At the PBE0-D3(BJ) level, the gas-phase reaction Mg(SiMe3)Cl → MgCl + SiMe3 shows a length of the Mg-Si bond to the dissociating ligand before dissociation of 2.585 angstrom, a cumulative Wiberg-Mayer bond order of the leaving ligand to the remaining fragment of 0.70, a relaxed bond force constant k_relaxed for the bond that dissociates of 93 N/m, a net Bader charge on the leaving group in the reactant of -0.59 e and a De to unrelaxed fragments of 231 kJ mol⁻¹.